First-principles data

Sn on Hf's site next to Sn on Hf's site in monoclinic HfO2 in P21/c (charge -1, spin 1/2, about C1 symmetry, nucleus: O with 2 Sn at 2.05 to 2.43 Å and 2 Hf at 2.16 to 2.22 Å, 2.43 Å from the atom with the most spin) was studied in r²SCAN on HSE06 geometries (remark: this charge is never the stable one), where its eQV_zz/h at the ¹⁷O nucleus equals -3.40 MHz and its N↑ − N↓ in the atom's Voronoi cell equals 0.052 electrons.